formula & case & method & remark & result \\
\hline
clean (0001)-oriented α-Al₂O₃ surface & surface O atom (bonded to 3 Al, and to Hf of the adsorbate; 0.1 Å below the adsorbate-free surface's top heavy atom; one of 3 alike) beside intact adsorbed HfCl4, at a coverage of 0.73/nm² & PBEsol ΔSCF on r2SCAN+rVV10 geometries & its lab check passed, but had no case like this; at best metastable, as a reacted form is lower & O 1s binding energy (referenced to the vacuum level of the adsorbate-free surface, calibrated to one measured line) 536.54 eV; oxygen 1s core-electron binding energy shift (ΔCEBE) from the same level in the substrate 1.08 eV \\
F-terminated m-HfO₂(1̄11) (18.3 F nm⁻²) & O atom (bonded to C, and to Hf of the surface) of intact adsorbed HCOOH, at a coverage of 0.76/nm² & PBEsol ΔSCF on r2SCAN+rVV10 geometries & its lab check passed, but had no case like this; the surface is metastable, as it has a lower form; a bond of the surface opens & O 1s binding energy (referenced to the vacuum level of the adsorbate-free surface, calibrated to one measured line) 539.69 eV; oxygen 1s core-electron binding energy shift (ΔCEBE) from the same level in the substrate 1.86 eV \\
F-terminated amorphous SiO₂ (4.1 F nm⁻²) & O atom (in C4H8O; bonded to C, and to Si of the surface) of reacted butanal (inserted into a surface Si-O bond), at a coverage of 0.69/nm² & HSE06 ΔSCF on r2SCAN+rVV10 geometries & its lab check passed, but had no case like this; one small patch, and a learned potential made the glass; the surface is metastable, as it has a lower form; other products may be lower & O 1s binding energy (referenced to the vacuum level of the adsorbate-free surface, calibrated to one measured line) 538.43 eV; oxygen 1s core-electron binding energy shift (ΔCEBE) from the same level in the substrate -0.37 eV \\
amorphous InGaZnO₄ with a surface OH density of 6.9 nm⁻² & surface O atom (bonded to H and Ga, and to Zr of the adsorbate; donating an H bond to O; 0.5 Å below the adsorbate-free surface's top heavy atom) beside reacted ZrCp(NMe2)3 (turned into C11H24N3Zr (with H from the slab, on Ga and O)), at a coverage of 0.86/nm² & r2SCAN ΔSCF on r2SCAN+rVV10 geometries & its lab check passed, but had no case like this; one small patch, and a learned potential made the glass; the surface is metastable, as it has a lower form; other products may be lower & O 1s binding energy (referenced to the vacuum level of the adsorbate-free surface, calibrated to one measured line) 536.57 eV; oxygen 1s core-electron binding energy shift (ΔCEBE) from the same level in the substrate 2.02 eV; initial-state contribution to the O 1s core-level shift relative to the substrate peak 1.14 eV; core-hole screening contribution to the O 1s BE shift relative to the substrate signal 0.88 eV \\